Ta2NbWMo2N4 (Amm2) | DFT (PBEsol) | shear modulus: 182 GPa | E-modulus: 463 GPa
BaHfN2 (P4/nmm) | DFT (r2SCAN) | shear modulus: 45 GPa | E-modulus: 119 GPa
SrLa2Si2S2 (R-3m) | DFT (PBEsol) | shear modulus: 38 GPa | E-modulus: 98 GPa
ScAsO4 (scandium arsenate) (Cmcm) | DFT (r2SCAN) | shear modulus: 52 GPa | E-modulus: 131 GPa
YTcRu (Cmcm) | DFT (r2SCAN) | shear modulus: 37 GPa | E-modulus: 104 GPa
Ti3ON (R-3) | DFT (r2SCAN) | shear modulus: 125 GPa | E-modulus: 316 GPa
LaY2Ga (P4/mmm) | DFT (r2SCAN) | shear modulus: 30 GPa | E-modulus: 73 GPa
Li2O2 (lithium peroxide) (C2/m) | DFT (r2SCAN) | shear modulus: 38 GPa | E-modulus: 97 GPa
Na3HTe (Pm-3m) | DFT (r2SCAN) | shear modulus: 20 GPa | E-modulus: 48 GPa
Zr2Mo3Al (P63/mmc) | DFT (r2SCAN) | shear modulus: 63 GPa | E-modulus: 168 GPa
SrMg30NiO32 (P4/mmm) | r²SCAN+U | shear modulus: 125 GPa | E-modulus: 299 GPa
BiGaO3 (Pc) | DFT (r2SCAN) | shear modulus: 51 GPa | E-modulus: 128 GPa
BaPd3Hf4O12 (Im-3) | r²SCAN+rVV10 | shear modulus: 100 GPa | E-modulus: 261 GPa
skutterudite Sn3Ir2S3 (R-3) | r²SCAN+rVV10 | shear modulus: 68 GPa | E-modulus: 171 GPa
Mn2PtO6 (P21212) | r²SCAN+U | shear modulus: 123 GPa | E-modulus: 314 GPa
Li2InSb (Fm-3m) | r²SCAN+rVV10 | shear modulus: 26 GPa | E-modulus: 62 GPa
Sr3MnV2O8 (P21) | r²SCAN+U | shear modulus: 73 GPa | E-modulus: 187 GPa
SbOF (antimony(III) oxyfluoride) (P212121) | r²SCAN+D4 | shear modulus: 11 GPa | E-modulus: 26 GPa
Ta2O3 (R-3) | DFT (r2SCAN) | shear modulus: 77 GPa | E-modulus: 199 GPa
Bi2Ti4O11 (bismuth tetratitanate) (C2/c) | DFT (r2SCAN) | shear modulus: 68 GPa | E-modulus: 172 GPa
Rb4Si5O12 (P42/n) | DFT (r2SCAN) | shear modulus: 16 GPa | E-modulus: 39 GPa
BaO2 (barium peroxide) (Pnnm) | DFT (r2SCAN) | shear modulus: 32 GPa | E-modulus: 84 GPa
Lu4Ti3O12 (P1) | DFT (r2SCAN) | shear modulus: 81 GPa | E-modulus: 207 GPa
Zn2AuInTe4 (Pmn21) | DFT (r2SCAN) | shear modulus: 20 GPa | E-modulus: 53 GPa